Relaxed structures from a DFT study of Ag on Si's site at the Lomer edge dislocation in Si (Fd-3m)

They can include metastable forms and reference structures, such as a clean host or a free molecule. Learned potentials proposed many of the starting structures, and made any amorphous part.

The defect in the dipole's cell (AgSi559, net moment 0.2 μB), relaxed in r2SCAN:
560
Lattice="19.118 -19.3038 -1.9265 19.1181 19.3038 1.9234 0 0 15.3992" pbc="T T T"
Si 29.316 -4.698 -0.101
Si 19.206 -17.247 0
Si 21.219 -15.865 0
Si 17.404 -15.828 0.007
Si 15.894 -11.682 -0.002
Si 19.63 -11.737 0
Si 23.465 -11.737 0
Si 12.126 -11.56 -0.001
Si 25.442 -10.378 0.001
Si 10.195 -10.294 0
Si 14.05 -10.295 0
Si 17.782 -10.319 -0.002
Si 21.551 -10.343 -0.002
Si 8.271 -6.473 0.001
Si 12.111 -6.473 0
Si 15.821 -6.309 -0.001
Si 19.526 -6.191 -0.003
Si 23.397 -6.159 -0.006
Si 27.331 -6.064 -0.015
Si 31.298 -6.066 -0.011
Si 10.192 -5.237 0
Si 6.49 -5.022 0.001
Si 13.895 -5.021 -0.001
Si 17.574 -4.811 -0.003
Si 21.39 -4.801 -0.006
Si 25.281 -4.724 -0.027
Si 33.347 -4.727 -0.024
Si 9.001 -1.243 0
Si 11.381 -1.243 0
Si 5.416 -0.763 0.001
Si 14.965 -0.761 -0.001
Si 1.553 -0.704 0.001
Si 18.833 -0.703 -0.001
Si 22.703 -0.656 -0.006
Si 35.923 -0.656 -0.005
Si 26.588 -0.517 -0.041
Si 32.044 -0.515 -0.036
Si 29.316 -3.093 1.794
Si 18.847 -18.592 1.923
Si 17.588 -14.479 1.93
Si 21.396 -14.496 1.925
Si 19.536 -13.101 1.927
Si 23.394 -13.136 1.926
Si 15.826 -12.995 1.924
Si 10.192 -9.014 1.925
Si 14.048 -9.011 1.924
Si 17.782 -8.982 1.923
Si 21.552 -8.95 1.922
Si 25.441 -8.942 1.924
Si 29.313 -8.929 1.919
Si 8.262 -7.747 1.926
Si 12.125 -7.747 1.925
Si 15.893 -7.621 1.924
Si 19.626 -7.559 1.922
Si 23.468 -7.563 1.919
Si 27.365 -7.498 1.92
Si 10.191 -3.992 1.925
Si 6.582 -3.721 1.926
Si 13.8 -3.72 1.924
Si 17.382 -3.455 1.922
Si 21.212 -3.43 1.919
Si 25.163 -3.339 1.907
Si 33.465 -3.341 1.91
Si 8.503 -2.476 1.925
Si 11.879 -2.476 1.925
Si 4.987 -2.096 1.925
Si 15.396 -2.094 1.923
Si 19.195 -2.048 1.922
Si 23.056 -2.014 1.915
Si 35.572 -2.015 1.916
Si 27.045 -1.876 1.871
Si 31.585 -1.876 1.874
Si 7.94 1.897 1.926
Si 12.443 1.897 1.925
Si 3.942 2.024 1.927
Si 16.443 2.023 1.925
Si 20.301 2.056 1.924
Si 24.082 2.113 1.931
Si 34.547 2.116 1.932
Si 27.628 2.466 1.907
Si 31.004 2.467 1.908
Si 10.191 3.112 1.926
Si 6.045 3.345 1.926
Si 14.339 3.343 1.926
Si 18.287 3.437 1.926
Si 22.108 3.473 1.932
Si 25.707 3.715 1.922
Si 32.925 3.716 1.92
Si 29.316 3.984 1.919
Si 8.255 7.48 1.925
Si 12.132 7.479 1.926
Si 16.041 7.564 1.927
Si 19.876 7.565 1.926
Si 23.612 7.62 1.924
Si 27.38 7.743 1.923
Si 10.193 8.919 1.925
Si 14.063 8.924 1.928
Si 17.954 8.958 1.926
Si 21.724 8.983 1.925
Si 25.457 9.008 1.925
Si 23.681 12.994 1.925
Si 16.112 13.142 1.922
Si 19.979 13.11 1.925
Si 18.118 14.501 1.921
Si 21.931 14.49 1.924
Si 19.198 -17.251 3.849
Si 21.213 -15.868 3.848
Si 17.389 -15.843 3.848
Si 15.894 -11.682 3.848
Si 19.634 -11.732 3.848
Si 12.125 -11.561 3.849
Si 10.195 -10.294 3.85
Si 14.05 -10.295 3.849
Si 17.783 -10.318 3.848
Si 21.554 -10.338 3.848
Si 12.112 -6.472 3.849
Si 15.823 -6.307 3.848
Si 19.53 -6.19 3.846
Si 23.399 -6.16 3.844
Si 27.351 -6.03 3.832
Si 31.276 -6.032 3.833
Si 10.192 -5.237 3.85
Si 13.896 -5.021 3.849
Si 17.578 -4.811 3.847
Si 21.396 -4.801 3.845
Si 25.29 -4.731 3.838
Si 33.337 -4.732 3.841
Si 29.314 -4.569 3.794
Si 9 -1.243 3.85
Si 14.971 -0.763 3.848
Si 18.845 -0.707 3.848
Si 22.723 -0.667 3.844
Si 35.903 -0.668 3.845
Si 26.673 -0.553 3.829
Si 31.958 -0.553 3.831
Si 12.838 0.547 3.85
Si 16.782 0.67 3.849
Si 20.66 0.711 3.847
Si 24.535 0.766 3.843
Si 34.097 0.768 3.843
Si 28.125 1.243 3.84
Si 30.507 1.243 3.841
Si 25.611 5.017 3.846
Si 33.017 5.018 3.845
Si 29.314 5.228 3.845
Si 23.684 6.307 3.849
Si 27.396 6.468 3.848
Si 31.234 6.468 3.848
Si 21.724 10.32 3.85
Si 25.455 10.292 3.849
Si 17.954 10.351 3.849
Si 16.039 11.738 3.847
Si 19.88 11.742 3.85
Si 23.613 11.681 3.85
Si 12.142 11.804 3.849
Si 22.119 15.846 3.849
Si 18.293 15.871 3.847
Si 20.31 17.254 3.848
Si 23.468 -11.733 3.85
Si 25.446 -10.369 3.851
Si 8.271 -6.472 3.85
Si 6.488 -5.022 3.851
Si 11.381 -1.243 3.85
Si 5.41 -0.764 3.851
Si 1.54 -0.708 3.85
Si 7.544 0.547 3.85
Si 3.603 0.67 3.851
Si 10.192 4.573 3.851
Si 6.17 4.742 3.851
Si 14.216 4.74 3.851
Si 18.109 4.806 3.851
Si 21.919 4.822 3.855
Si 8.23 6.036 3.851
Si 12.154 6.035 3.852
Si 16.11 6.166 3.853
Si 19.971 6.2 3.853
Si 14.067 10.36 3.852
Si 18.847 -18.593 5.775
Si 17.588 -14.479 5.767
Si 21.395 -14.497 5.772
Si 19.536 -13.101 5.769
Si 23.393 -13.137 5.772
Si 15.825 -12.996 5.772
Si 10.192 -9.013 5.774
Si 14.049 -9.01 5.773
Si 17.783 -8.981 5.772
Si 21.555 -8.948 5.772
Si 25.451 -8.926 5.772
Si 29.312 -8.919 5.773
Si 8.261 -7.747 5.775
Si 12.125 -7.746 5.774
Si 15.894 -7.621 5.773
Si 19.628 -7.557 5.772
Si 23.471 -7.56 5.772
Si 27.38 -7.47 5.772
Si 10.191 -3.992 5.775
Si 6.581 -3.721 5.775
Si 13.8 -3.72 5.774
Si 17.385 -3.456 5.772
Si 21.216 -3.432 5.771
Si 25.168 -3.341 5.771
Si 33.46 -3.343 5.773
Si 29.315 -3.105 5.772
Si 8.503 -2.476 5.775
Si 11.879 -2.476 5.775
Si 4.984 -2.097 5.776
Si 15.398 -2.095 5.773
Si 19.199 -2.049 5.773
Si 23.061 -2.017 5.772
Si 35.566 -2.018 5.773
Si 27.06 -1.888 5.771
Si 31.569 -1.889 5.773
Si 7.938 1.896 5.775
Si 12.445 1.896 5.774
Si 3.938 2.022 5.775
Si 16.447 2.022 5.774
Si 20.308 2.051 5.773
Si 24.109 2.092 5.772
Si 34.52 2.094 5.772
Si 27.627 2.468 5.771
Si 31.004 2.468 5.772
Si 10.191 3.112 5.775
Si 6.043 3.344 5.775
Si 14.341 3.342 5.775
Si 18.293 3.434 5.775
Si 22.122 3.458 5.774
Si 25.709 3.717 5.773
Si 32.923 3.718 5.771
Si 29.316 3.985 5.772
Si 8.257 7.486 5.775
Si 12.13 7.485 5.775
Si 16.037 7.569 5.778
Si 19.873 7.569 5.775
Si 23.613 7.62 5.774
Si 27.38 7.742 5.773
Si 10.193 8.93 5.775
Si 14.059 8.933 5.779
Si 17.952 8.962 5.775
Si 21.724 8.983 5.775
Si 25.458 9.008 5.774
Si 23.679 12.995 5.774
Si 16.108 13.141 5.772
Si 19.974 13.111 5.774
Si 18.111 14.501 5.773
Si 21.926 14.49 5.774
Si 19.205 -17.248 7.698
Si 21.217 -15.867 7.697
Si 17.403 -15.828 7.69
Si 15.894 -11.683 7.697
Si 19.631 -11.736 7.696
Si 23.467 -11.734 7.693
Si 12.126 -11.561 7.698
Si 25.445 -10.37 7.692
Si 10.195 -10.294 7.699
Si 14.05 -10.295 7.697
Si 17.782 -10.319 7.696
Si 21.552 -10.341 7.696
Si 8.27 -6.473 7.7
Si 12.112 -6.472 7.699
Si 15.823 -6.308 7.698
Si 19.53 -6.19 7.697
Si 23.399 -6.161 7.699
Si 27.35 -6.03 7.712
Si 31.276 -6.031 7.714
Si 10.192 -5.237 7.699
Si 6.488 -5.022 7.7
Si 13.896 -5.021 7.698
Si 17.578 -4.812 7.698
Si 21.396 -4.801 7.698
Si 25.29 -4.731 7.704
Si 33.337 -4.732 7.706
Si 9 -1.243 7.699
Si 11.381 -1.243 7.699
Si 5.41 -0.764 7.7
Si 14.971 -0.763 7.698
Si 1.54 -0.708 7.7
Si 18.845 -0.707 7.698
Si 22.723 -0.667 7.699
Si 35.903 -0.668 7.7
Si 26.672 -0.552 7.713
Si 31.957 -0.553 7.715
Si 7.544 0.546 7.7
Si 12.838 0.546 7.699
Si 3.603 0.669 7.7
Si 16.782 0.669 7.699
Si 20.661 0.711 7.699
Si 24.535 0.766 7.702
Si 34.096 0.767 7.702
Si 28.124 1.243 7.703
Si 30.507 1.243 7.704
Si 10.192 4.574 7.699
Si 6.17 4.743 7.699
Si 14.216 4.741 7.699
Si 18.11 4.806 7.698
Si 21.919 4.822 7.692
Si 25.61 5.016 7.699
Si 33.017 5.018 7.698
Si 29.314 5.228 7.699
Si 8.231 6.038 7.699
Si 12.154 6.037 7.699
Si 16.11 6.165 7.699
Si 19.971 6.2 7.696
Si 23.684 6.306 7.698
Si 27.395 6.467 7.697
Si 31.234 6.468 7.697
Si 21.722 10.321 7.699
Si 25.454 10.293 7.698
Si 14.055 10.377 7.7
Si 17.952 10.352 7.7
Si 16.035 11.741 7.7
Si 19.877 11.743 7.699
Si 23.611 11.681 7.699
Si 12.127 11.833 7.7
Si 22.116 15.845 7.699
Si 18.289 15.869 7.699
Si 20.306 17.253 7.699
Si 29.313 -4.569 7.752
Si 18.86 -18.59 9.624
Si 17.588 -14.48 9.621
Si 21.397 -14.495 9.621
Si 19.535 -13.102 9.621
Si 23.395 -13.136 9.619
Si 15.826 -12.995 9.623
Si 10.192 -9.014 9.624
Si 14.048 -9.011 9.622
Si 17.782 -8.983 9.621
Si 21.551 -8.951 9.621
Si 25.44 -8.944 9.619
Si 29.312 -8.929 9.626
Si 8.261 -7.748 9.624
Si 12.125 -7.747 9.624
Si 15.892 -7.622 9.622
Si 19.625 -7.559 9.622
Si 23.467 -7.564 9.624
Si 27.364 -7.5 9.622
Si 10.191 -3.992 9.624
Si 6.582 -3.721 9.625
Si 13.8 -3.72 9.623
Si 17.382 -3.455 9.622
Si 21.212 -3.43 9.624
Si 25.163 -3.339 9.634
Si 33.465 -3.341 9.637
Si 8.503 -2.477 9.624
Si 11.879 -2.476 9.624
Si 4.987 -2.096 9.626
Si 15.396 -2.094 9.623
Si 19.195 -2.048 9.624
Si 23.055 -2.014 9.629
Si 35.571 -2.015 9.63
Si 7.94 1.897 9.623
Si 12.443 1.897 9.623
Si 3.942 2.023 9.624
Si 16.443 2.023 9.622
Si 20.301 2.055 9.621
Si 24.081 2.114 9.613
Si 34.547 2.116 9.613
Si 27.627 2.466 9.636
Si 31.003 2.466 9.637
Si 10.191 3.112 9.623
Si 6.045 3.344 9.623
Si 14.339 3.343 9.623
Si 18.288 3.436 9.623
Si 22.107 3.473 9.615
Si 25.707 3.715 9.624
Si 32.925 3.716 9.622
Si 29.316 3.984 9.625
Si 8.256 7.486 9.623
Si 12.13 7.485 9.623
Si 16.038 7.569 9.621
Si 19.875 7.565 9.622
Si 23.612 7.619 9.623
Si 27.379 7.743 9.621
Si 10.193 8.929 9.623
Si 14.059 8.933 9.62
Si 17.953 8.959 9.623
Si 21.724 8.983 9.623
Si 25.457 9.008 9.622
Si 23.679 12.994 9.623
Si 16.108 13.141 9.627
Si 19.974 13.111 9.625
Si 18.111 14.501 9.626
Si 21.926 14.489 9.624
Si 27.043 -1.875 9.671
Si 31.586 -1.876 9.673
Si 29.315 -3.091 9.751
Si 19.207 -17.245 11.548
Si 21.22 -15.864 11.547
Si 17.401 -15.831 11.548
Si 15.894 -11.682 11.547
Si 19.631 -11.737 11.547
Si 23.465 -11.738 11.545
Si 12.126 -11.561 11.548
Si 25.441 -10.379 11.544
Si 10.195 -10.294 11.549
Si 14.05 -10.295 11.548
Si 17.783 -10.319 11.547
Si 21.551 -10.343 11.546
Si 8.271 -6.473 11.549
Si 12.111 -6.473 11.548
Si 15.821 -6.309 11.547
Si 19.526 -6.191 11.546
Si 23.396 -6.16 11.549
Si 10.192 -5.238 11.549
Si 6.49 -5.022 11.55
Si 13.894 -5.021 11.548
Si 17.574 -4.811 11.547
Si 21.389 -4.801 11.55
Si 9.001 -1.244 11.549
Si 11.381 -1.244 11.549
Si 5.416 -0.763 11.549
Si 14.965 -0.761 11.547
Si 1.552 -0.705 11.549
Si 18.833 -0.704 11.546
Si 22.703 -0.656 11.549
Si 7.547 0.548 11.549
Si 12.835 0.548 11.548
Si 3.61 0.671 11.549
Si 16.775 0.671 11.548
Si 20.647 0.714 11.547
Si 24.498 0.799 11.532
Si 34.131 0.799 11.533
Si 10.192 4.573 11.547
Si 6.17 4.742 11.547
Si 14.215 4.741 11.548
Si 18.108 4.807 11.547
Si 21.919 4.821 11.546
Si 25.609 5.016 11.549
Si 33.018 5.018 11.547
Si 29.314 5.234 11.546
Si 8.231 6.036 11.547
Si 12.154 6.035 11.547
Si 16.109 6.166 11.546
Si 19.971 6.199 11.548
Si 23.683 6.307 11.549
Si 27.393 6.469 11.547
Si 31.236 6.469 11.546
Si 17.955 10.349 11.549
Si 21.723 10.319 11.548
Si 25.455 10.292 11.547
Si 14.066 10.36 11.547
Si 19.88 11.742 11.549
Si 23.613 11.681 11.548
Si 22.119 15.846 11.549
Si 27.328 -6.066 11.557
Si 31.296 -6.064 11.561
Si 25.279 -4.724 11.568
Si 29.31 -4.698 11.642
Si 33.346 -4.726 11.571
Si 35.922 -0.657 11.55
Si 26.585 -0.514 11.581
Si 32.043 -0.516 11.584
Si 28.119 1.218 11.554
Si 30.512 1.218 11.555
Si 16.039 11.737 11.552
Si 12.141 11.806 11.551
Si 18.293 15.871 11.552
Si 20.31 17.254 11.55
Si 18.861 -18.589 13.474
Si 17.588 -14.48 13.474
Si 21.397 -14.496 13.473
Si 19.535 -13.102 13.473
Si 23.394 -13.137 13.472
Si 15.826 -12.995 13.472
Si 10.192 -9.014 13.474
Si 14.048 -9.011 13.473
Si 17.781 -8.982 13.472
Si 21.549 -8.953 13.472
Si 25.434 -8.954 13.471
Si 29.312 -8.94 13.472
Si 8.261 -7.747 13.475
Si 12.125 -7.747 13.474
Si 15.892 -7.621 13.473
Si 19.625 -7.559 13.472
Si 23.466 -7.567 13.471
Si 27.356 -7.52 13.472
Si 10.191 -3.993 13.474
Si 6.587 -3.722 13.475
Si 13.794 -3.721 13.473
Si 17.366 -3.456 13.471
Si 21.177 -3.427 13.471
Si 25.11 -3.288 13.47
Si 33.518 -3.29 13.474
Ag 29.316 -2.939 13.471
Si 8.506 -2.476 13.474
Si 11.876 -2.476 13.474
Si 4.996 -2.095 13.475
Si 15.387 -2.093 13.473
Si 19.173 -2.047 13.473
Si 23.012 -2.02 13.471
Si 35.615 -2.021 13.473
Si 26.982 -1.864 13.467
Si 31.648 -1.864 13.475
Si 7.941 1.897 13.474
Si 12.443 1.897 13.473
Si 3.944 2.024 13.474
Si 16.442 2.024 13.473
Si 20.299 2.057 13.472
Si 24.084 2.111 13.472
Si 34.544 2.113 13.472
Si 27.633 2.469 13.471
Si 30.998 2.47 13.472
Si 10.191 3.113 13.473
Si 6.046 3.345 13.473
Si 14.338 3.344 13.473
Si 18.286 3.438 13.473
Si 22.11 3.47 13.474
Si 25.709 3.713 13.473
Si 32.923 3.714 13.471
Si 29.316 3.991 13.472
Si 8.255 7.48 13.472
Si 12.132 7.479 13.473
Si 16.04 7.564 13.472
Si 19.876 7.565 13.474
Si 23.612 7.62 13.473
Si 27.379 7.743 13.472
Si 10.193 8.918 13.473
Si 14.063 8.924 13.471
Si 17.954 8.958 13.474
Si 21.724 8.983 13.474
Si 25.457 9.008 13.473
Si 23.681 12.993 13.473
Si 16.111 13.141 13.477
Si 19.978 13.11 13.474
Si 18.117 14.501 13.478
Si 21.93 14.489 13.474
Si 7.547 0.548 15.4
Si 12.835 0.548 15.399
Si 3.611 0.672 15.4
Si 16.775 0.672 15.399
Si 20.648 0.714 15.398
Si 24.5 0.797 15.411
Si 34.132 0.799 15.412
Si 28.12 1.218 15.388
Si 30.513 1.218 15.389
Si 10.192 4.572 15.399
Si 6.17 4.741 15.399
Si 14.216 4.74 15.399
Si 18.108 4.807 15.399
Si 21.919 4.821 15.4
Si 25.609 5.016 15.396
Si 33.018 5.018 15.395
Si 29.314 5.234 15.397
Si 8.23 6.034 15.399
Si 12.155 6.034 15.399
Si 16.109 6.165 15.399
Si 19.972 6.199 15.4
Si 23.683 6.307 15.398
Si 27.394 6.469 15.398
Si 31.236 6.469 15.397
Si 14.073 10.349 15.399
Si 17.957 10.348 15.399
Si 21.724 10.319 15.399
Si 25.455 10.292 15.398
Si 16.041 11.734 15.399
Si 19.88 11.742 15.399
Si 23.613 11.681 15.399
Si 12.15 11.783 15.4
Si 22.134 15.846 15.399
Si 18.329 15.875 15.399
Si 20.333 17.255 15.398
